Calculated properties

When C12H8Cl2N4Ni in Fdd2 is calculated with r2SCAN+rVV10, the theoretical density is 1.83 g/cm3.